Calculated properties

Q: What does rev-vdW-DF2 give for the reaction Co(tmeda)Cl2(g) + 16/3 SiH2I2(g) → CoSi2(s) + tmeda(g) + 8/3 SiI4(g) + 2/3 SiHCl3(g) + 5 H2(g) (tmeda: tetramethylethylenediamine) (remark: this method missed its lab check, putting depositions too far uphill)?
A: The electronic reaction energy is -2.80 eV, the reaction free energy with each gas at 1 bar (200 °C) is -4.05 eV, the reaction free energy with each gas at 1 bar (300 °C) is -4.27 eV and the reaction free energy with each gas at 1 bar (400 °C) is -4.49 eV.

Task: estimate the HISS result for an O vacancy near the interface of Al2O3 on 4H-SiC(0001) (2.9 Å into the amorphous Al2O3 from interface 1, the Si face, (0001), of 4H-SiC against Al2O3, at a site bonded to 3 Al, Fermi level at the VBM of 4H-SiC, against O2 molecules) (remark: one site in one model; not checked against measurements).
Answer: formation energy (charge +1) 5.29 eV and formation energy (charge 0) 6.64 eV

Task: estimate the r2SCAN+rVV10 with PBEsol's Born charges and ε∞ result for anatase TiO₂:Al (2 Al replacing Ti, 1 O vacancy, 8-formula-unit cell) (lowest arrangement found, (001) film at +2% biaxial strain, space group P-1, the ideal anatase cell's axes a ≤ b, single domain at 0 K and fixed strain) (remark: this method missed its lab check).
Answer: lowest principal static permittivity 14.4, middle principal static permittivity 18.3 and highest principal static permittivity 22.6

Q: What does LDA give for a 4-layer stack of MoS2 in AbA BcB AbA BcB stacking (sites lettered from the bottom, anions in capitals, in an applied vertical field D/ε0, positive upward, atoms held fixed, steps are vacuum above minus below, without the applied field's own drop) (remark: not checked against measurements)?
A: The electrostatic potential step at -2 V/nm is -4252.5 mV, the electrostatic potential step at -1 V/nm is -2168.4 mV, the electrostatic potential step at -0.4 V/nm is -918.3 mV, the electrostatic potential step at 0 V/nm is -84.9 mV, the electrostatic potential step at 0.4 V/nm is 748.6 mV and the electrostatic potential step at 1 V/nm is 1998.5 mV.